Compound	Symmetry	Case	Functional	Remark	Result
trigonal LaH2I	P-3m1	two-dimensional structure, 1-layer slab	rev-vdW-DF2	-	theoretical energy gap 2.2 eV
tetragonal Nb5W4Mo	P4/mmm	(101)-oriented surface, slab thickness = 9.4 Å	HISS	-	theoretical energy gap 0.0 eV
tetragonal Mg2ZrRh	P4mm	-	HSE	doubtful: it includes the strain energy of another functional's geometry	formation enthalpy -0.5 eV atom⁻¹
cubic niobium monoxide	Pm-3m	Al_Nb center, substitution level 1/12	HSE	-	energy of substitution 0.9 eV
monoclinic HfVS2Te2	P2/m	Sb_Te center, substitution level 1/8	r2SCAN+D3(BJ)	-	lattice constant a 6.274 Å; length of lattice vector b 3.547 Å; unit-cell parameter c 6.478 Å; avg. dopant–NN distance (3 neighbors) 2.937 Å; ΔV/V (per-atom volumes) -0.558 %
Tm2Au2In	P4/mbm	-	SCAN+rVV10	-	net magnetic moment μ 0.7 μ_B/atom
cubic Nb2Ru6B	Fm-3m	-	r²SCAN	-	density of electronic states g(E) within roughly 0.2 eV on either side of the Fermi level 0.607 states/eV per atom
monoclinic Pt2Pd5	C2/m	neutral V_Pd center (next to 6 Pd and 6 Pt), 28-atom supercell, Pd-rich conditions	PET-OMAD-S (machine-learned potential)	-	formation energy E_f 1.4 eV
orthorhombic SrNiSe2	Cmcm	-	GGA-PBEsol	-	V/N 24 Å^3/atom
triclinic Hf2TiMo3N6	P1	neutral V_Hf center (site 1 of 2), 36-atom supercell	r²SCAN	-	mean outward relaxation of the nearest neighbours around the defect 0.069 Å; greatest distance moved by any host atom 0.208 Å
monoclinic Ta7Mo	C2/m	-	rMS-RPBEl	-	density of electronic states g(E) within roughly 0.4 eV on either side of the Fermi level 1.182 states/eV per atom
monoclinic Zn3BPO7	Cm	Fe_Zn center (site 1 of 3), substitution level 1/12	HSE	-	lattice constant a 9.769 Å; length of lattice vector b 12.86 Å; unit-cell parameter c 4.930 Å; avg. dopant–NN distance (5 neighbors) 2.097 Å; ΔV/V (per-atom volumes) 0.300 %
hexagonal Y3Rh2NiIn3	P-62m	(10-10)-oriented surface, slab thickness = 12.8 Å	HISS	-	density of electronic states g(E) within roughly 0.2 eV on either side of the Fermi level 0.519 states/eV per atom
monoclinic MgSc2TaN4	P2/m	neutral V_Sc center (site 2 of 2), 32-atom supercell, referenced to the pure elements	GGA-PBEsol	-	formation energy E_f 5.8 eV
trigonal MgZn5S5Te	P3m1	-	HSE	-	lattice constant a 3.948 Å; unit-cell parameter c 19.43 Å
Ba2PbB6O12	R-3	neutral Pb-on-Ba antisite, 42-atom cell	DD-RSH-CAM	-	theoretical maximum bandgap in the neighbourhood of the Fermi energy 6.583 eV; theoretical highest occupied to lowest unoccupied eigenvalue gap 6.583 eV
cation-ordered rock-salt lithium orthoniobate	-	Al_Nb center, substitution level 1/4	HSE	-	theoretical maximum bandgap in the neighbourhood of the Fermi energy 3.240 eV; theoretical highest occupied to lowest unoccupied eigenvalue gap 1.962 eV; cell spin magnetic moment 2 Bohr magnetons; largest local magnetic moment (spin contribution) 0.587 Bohr magnetons
orthorhombic Cs3VO2S2	Imm2	-	vdW-DF3-opt2	-	average electron effective mass 1.58 m_e
Co3Pd3Ni	R3m	-	EAM (force field)	without LO-TO splitting	highest phonon wavenumber at q = 0 (without LO–TO splitting) 293 1/cm
CaPd2GeP	Fmm2	-	BEEF-vdW	-	V/N 18 Å^3/atom
rhombohedral Zn17BS18	R3m	-	HSEsol	-	theoretical maximum bandgap in the neighbourhood of the Fermi energy 3.099 eV; theoretical highest occupied to lowest unoccupied eigenvalue gap 0.000 eV
orthorhombic silver(III) oxide	Fdd2	Ir_Ag center, substitution level 1/12	r²SCAN	doubtful	energy of substitution -1.7 eV
tetragonal Na2TlNbO4	I-42m	(100)-oriented surface, slab thickness = 8.8 Å	HSE	-	electron affinity χ 3.3 eV
triclinic ferric chloride	P1	Se_Cl center (site 3 of 6), substitution level 1/24	BEEF-vdW	-	cell spin magnetic moment 1 Bohr magnetons; largest local magnetic moment (spin contribution) 3.660 Bohr magnetons